First-principles data

Compound; System; Theory; Remark; Result
non-polar Pbcn phase of HfO2 with 6.25% of the cations replaced by Si; on a (111) polar-phase template at +3% epitaxial strain, in its own energetically favored orientation, one Hf30Si2O64 quasirandom configuration; r2SCAN+rVV10; -; "effective coordination number of Si 5.8; mean bond length of Si 1.830 Å; effective coordination number of Hf 5.8; mean bond length of Hf 2.086 Å; effective coordination number of O 2.8; mean bond length of O 2.057 Å"
tetragonal polymorph of ZrO2 (P42/nmc) with silicon replacing 6.25% of the host cations; on a (111) polar-phase template at -2% epitaxial strain, in its own energetically favored orientation, one Zr30Si2O64 quasirandom configuration; r2SCAN+rVV10; -; "effective coordination number of Si 4.0; mean bond length of Si 1.671 Å; effective coordination number of Zr 6.4; mean bond length of Zr 2.136 Å; effective coordination number of O 3.0; mean bond length of O 2.076 Å"
tetragonal polymorph of Hf0.5Zr0.5O2 (P42/nmc) with silicon replacing 6.25% of the host cations; on a (001) polar-phase template at -3% epitaxial strain, in its own energetically favored orientation, one Hf15Zr15Si2O64 quasirandom configuration; r2SCAN+rVV10; the tetragonal cell is distorted, and is tetragonal only on average; "effective coordination number of Si 4.0; mean bond length of Si 1.660 Å; effective coordination number of Hf 6.2; mean bond length of Hf 2.102 Å; effective coordination number of Zr 6.6; mean bond length of Zr 2.133 Å"